clean TiN(100), surface Ti atom (bonded to 5 N, and to F of the adsorbate; 0.1 Å above the adsorbate-free surface's top heavy atom; one of 3 alike) beside reacted NF3 (split into N (on N and Ti) and 3 × F (on Ti)), areal coverage of 0.86 per square nanometer by RPBE ΔSCF on r2SCAN+rVV10 geometries (remark: its lab check passed, but had no case like this; its calibration, in a metal, may not carry over; other products may be lower) -> Ti 2p3/2 core-electron binding energy (CEBE) from E<sub>F</sub> on a scale anchored to one measured line 455.61 eV
bare C54-phase TiSi<sub>2</sub>(001) by PBEsol ΔSCF on r2SCAN+rVV10 geometries (remark: its lab check passed, but had no case like this; the thin slab distorts; the surface is metastable, as it has a lower form; its calibration, in a metal, may not carry over) -> BE(Ti 2p3/2, bulk interior) rel. to E<sub>F</sub>, calibrated to one expt. line 453.36 eV